Computed values

When Pbca HfO2 doped with 6.25% Si on the cation sublattice plus 1.56% uncompensated vacancies on the O sublattice (stress-free, one quasi-random Hf30Si2O63 cell) is calculated with r²SCAN+rVV10, the volume per cation site is 32.71 Å³.
When NiAs-type LaI (r2SCAN structure) is calculated with LAK (remark: the structure isn't fully relaxed; without dispersion, so weakly bound layers or chains may lie too far apart), the mean Fermi velocity is 4.94 ×10⁵ m/s.
We ran HSE06 ΔSCF on an O atom (bonded to 2 Si at 1.64 to 1.67 Å with an angle of 119°; 0.3 Å from the defect's centre; 1.3 Å into the amorphous Si4O5N2 from the interface) at an N vacancy (charge +1; 1.0 Å into the amorphous Si4O5N2 from the interface) in a stack of Si4O5N2 on (001) silicon (remark: atoms' shifts narrowly missed their lab check; one small model of the interface; atoms move off their sites) and found that its core-level O 1s binding-energy shift (relative to the same atom without the defect) is 1.39 eV.
When an Os dopant on a Si site in beta-Si3N4 (net spin 1 μB at charge -1 and 0 μB at charge -2, in a metastable form at charge -1) is calculated with DD-r²SCAN (remark: one charge is never the lowest (negative U); the spin is unsure), the mass-weighted displacement ΔQ between the charge states (-1/-2) is 2.42 amu^½ Å and the largest displacement of an atom between the charge states (-1/-2) is 0.16 Å.
We ran ωB97M-V/SMD//B3LYP-D4 on the aqueous cleavage of the Si-Sb bond of SiH2(OH)-SbH2 (a cluster model of antimony-doped silicon) by F⁻ (3 further explicit waters, etchant at 1 mol/L, associative path) (remark: this method missed its lab check; the change with temperature is unreliable) and found that its Gibbs energy barrier at 80 °C (largest rise from the reactants or any minimum reached first) is 52.2 kJ/mol and its log10 of the Eyring rate per bond in s⁻¹ (80 °C, 1 mol/L of etchant) is 5.1.
When P21/c Hf0.5Zr0.5O2 with 12.5% of the cations replaced by Y and 12.5% by Ta (stress-free, one quasi-random Hf12Zr12Y4Ta4O64 cell) is calculated with r²SCAN+rVV10, the effective coordination number of Ta is 6.5, the mean bond length of Ta is 2.043 Å, the effective coordination number of O is 3.3 and the mean bond length of O is 2.131 Å.
We ran PBE0-D3(BJ)//ωB97X-D3(BJ) on the gas-phase dissociation AlF2 → AlF + F (remark: not checked against measurements) and found that its bond dissociation energy at 0 K is 4.50 eV.
When gaseous TaF5(PMe3)⁻ (doublet, anion of: pentafluoro(trimethylphosphine)tantalum) is calculated with ωB97X-D3(BJ), the highest Hirshfeld spin population on one F atom is 0.06 and the Hirshfeld spin population on the trimethylphosphine ligand is 0.14.
We ran HSE06 on r²SCAN geometries on an O atom (bonded to 1 In, 1 Ga and 1 Zn; to 2 In, 1 Ga and 1 Zn without the defect; 3.60 Å from the defect) at an O vacancy holding two H (charge +2; as one H on metal and a hydroxyl; the missing O was bonded to 2 In, 1 Ga and 1 Zn; nearest metals Ga at 1.9 Å, Zn at 2.1 Å, In at 2.3 Å, In at 2.5 Å and Zn at 3.3 Å) in a-InGaZnO4 obtained at a quenching rate of 3 K ps⁻¹ (remark: such values missed their lab check; a learned potential made the glass) and found that its quadrupole coupling C_Q of ¹⁷O is 4.39 MHz.
We ran RPBE//rev-vdW-DF2 on the step SiH4* + Cl* → SiH3* + HCl* on Rh(111) with a preadsorbed Cl coverage of 6.0 nm⁻² (1.01 nm² cell) (remark: not checked against measurements; a pose with a barely broken bond is lower; an adsorbed state may be short-lived; it may split as it lands; a bond is so stretched that an adsorbate may be little more than its pieces) and found that its reaction energy (each species adsorbed separately) is -0.12 eV.
We ran PBEsol on a single titanium atom adsorbed on the Si/Ti-terminated (10-10) face of Ti5Si3 in the Mn5Si3 structure (ideal cut, lowest-energy termination) (remark: not checked against measurements; uses lower magnetic states in which it wasn't relaxed) and found that its effective formation energy (against the bulk, stoichiometric crystal at 300 °C) is 0.46 eV.
We ran r²SCAN+rVV10 on an Nb(100) substrate with a pseudomorphic Ir coating (remark: this method missed its lab check on wetting) and found that its energy per atom to add monolayer 1 from the unstrained bulk metal (negative if it wets) is -1.02 eV, its energy per atom to add monolayer 2 from the unstrained bulk metal is 1.05 eV, its energy per atom to add monolayer 3 from the unstrained bulk metal is 0.44 eV, its change in surface energy from the first monolayer, against the bulk metal is -1.51 J/m², its binding energy per atom of the first monolayer against free atoms (positive if bound) is 8.60 eV and its energy per atom to bury the first monolayer under the substrate's top layer is 0.30 eV.
When an O vacancy near the interface of SiO2 on Si0.75Ge0.25(001) strained to Si (2.1 Å into the amorphous SiO2 from interface 2, at a site bonded to 2 Si) is calculated with r²SCAN (remark: one site in one model; one charge is only metastable; the same calculation in HSE06 missed its lab check), the transition level above valence band of Si0.75Ge0.25 (+2/+1) is -0.97 eV, the transition level above valence band of Si0.75Ge0.25 (+2/0) is -1.74 eV and the transition level above valence band of Si0.75Ge0.25 (+1/0) is -2.50 eV.
When dissociative electron ionisation of an isolated ZnCl2(OH2) molecule into ZnCl2⁺, neutral H2O and 2 outgoing electrons is calculated with r²SCAN-D4//ωB97X-D3(BJ) (remark: not checked against measurements), the thermochemical threshold energy at 0 K is 11.82 eV.
When the gas-phase reaction [Ca(acac)2]2 → 2 Ca(acac)2 (acac: acetylacetonato) is calculated with ωB97M(2)//PBE0-D3(BJ) (remark: not checked against measurements), the dissociation enthalpy at 298 K is 177.2 kJ/mol.
When the reaction MoCp2H2 → MoH2(C5H5)* + C5H5* (MoCp2H2 = bis(cyclopentadienyl)dihydridomolybdenum) on bare C54-TiSi2(001) (1.57 nm² cell) is calculated with r²SCAN+rVV10 (remark: this method missed its lab check on barriers; a higher saddle may lie on the way; other bonds change too; the slab has a lower form), the transition-state energy (relative to the separated reactants) is -1.01 eV.